formula, case, method, remark, result
interstitial O near the interface of HfO2 on Si(001), "7.8 Å into the Si from interface 2, the lower (001) face of Si against HfO2, bonded to 2 Si at charge 0, Fermi level at the VBM of Si, against O2 molecules", HISS, one site in one model; not converged with the cell's size; not checked against measurements, defect formation energy in charge state 0 -3.02 eV
Ir(CO) adsorbed on the Ir (100) facet, -, RPBE//rev-vdW-DF2, the same calculation in rev-vdW-DF2 missed its lab check, "formation energy relative to Ir(s), CH₄(g), H₂O(g) and H₂(g) 1.51 eV"
AlHCl adsorbed on Al-terminated D023-ZrAl₃(110), -, optB88-vdW//rev-vdW-DF2, the same calculation in rev-vdW-DF2 missed its lab check, formation energy with respect to solid Al and gas-phase HCl -1.99 eV
Cu(vtms) adsorbed on Al/Cu-terminated θ-CuAl2(101), "vtms: vinyltrimethylsilane, SiC5H12", optB88-vdW//rev-vdW-DF2, the same calculation in rev-vdW-DF2 missed its lab check, "formation energy relative to Cu(s), CH₄(g), SiH₄(g) and H₂(g) 2.25 eV"
CH₂OH on Ru(0001) precovered with C5HF6O2 (hfac) at 1.3 per nm², "1.59 nm² cell, hfac: hexafluoroacetylacetonate", RPBE//rev-vdW-DF2, the same calculation in rev-vdW-DF2 missed its lab check on clean surfaces, "ΔEf (vs. CH₄(g), H₂O(g), H₂(g)) 1.49 eV"
CH adsorbed on the Rh (100) facet, -, RPBE//rev-vdW-DF2, the same calculation in rev-vdW-DF2 missed its lab check, formation energy relative to CH₄(g) and H₂(g) 0.75 eV
self-trapped holes (a peroxide at charge +2) in amorphous In-Ga oxide (In:Ga = 1:5), "in the few-Å vicinity of a VBM O atom, initially threefold coordinated (Ga 1.85 Å, Ga 1.90 Å, In 2.23 Å), electron chemical potential at the CBM, w.r.t. the pristine film", HSE06 (relaxed in HSE06), "a learned potential made the glass; not checked against measurements, and a related check on crystals missed; one site in one model", formation energy in charge state +2 4.59 eV; formation energy in charge state +1 2.59 eV
C_Si defect near the polar-face SiO₂/4H-SiC interface, "2.3 Å into the amorphous SiO2 from interface 2, the C face, (000-1), of 4H-SiC against SiO2, at a site bonded to 4 O, Fermi level at the VBM of 4H-SiC, against graphite and Si", DFT (r2SCAN), one site in one model; includes a wider rearrangement of the stack; not checked against measurements, defect formation energy in charge state 0 7.60 eV
a Ga vacancy near the interface of HfO2 on GaN(0001), "3.5 Å into the GaN from interface 1, the Ga face, (0001), of GaN against HfO2, at a site bonded to 4 N, Fermi level at the VBM of GaN, against α-Ga", hybrid DFT (HSE06), one site in one model; a broken-symmetry spin state; a hybrid's energy for a metal is a doubtful reference; not checked against measurements, defect formation energy in charge state 0 7.47 eV
O vacancy in the near-interface region of amorphous Al₂O₃ on a single MoS₂ layer, "in a-Al₂O₃, 5.3 Å from interface 2, site bonded to 3 Al, EF at the monolayer MoS₂ VBM, referenced to molecular O₂", r2SCAN+rVV10, one site in one model; not checked against measurements, defect formation energy in charge state +1 5.01 eV; defect formation energy in charge state 0 6.86 eV
SiH₃* on Mo₃Si(110) (Si-terminated) with 8.9 Cl per nm² pre-adsorbed, slab cell with a surface area of 1.35 nm², optB88-vdW//rev-vdW-DF2, "the same calculation in rev-vdW-DF2 missed its lab check on clean surfaces; the layer rearranges into a higher form than its reference, and a lower one may exist", "formation energy relative to SiH₄(g) and H₂(g) 0.71 eV; E_ads − E_ads(clean surface), positive if weaker 1.69 eV"
N_i point defect near the interface of a-HfO₂ on a-In₃GaZn₂O₈, "0.6 Å into the amorphous In3GaZn2O8 from interface 2, bonded to 2 O at charge +3, bonded to 2 Hf + 1 In + 1 O at charge -1, Fermi level at the VBM of amorphous In3GaZn2O8, against N2 molecules", hybrid DFT (HSE06), one site in one model; includes a wider rearrangement of the stack; not converged with the cell's size; not checked against measurements, defect formation energy in charge state +3 -1.76 eV; defect formation energy in charge state +2 -0.34 eV; defect formation energy in charge state +1 1.60 eV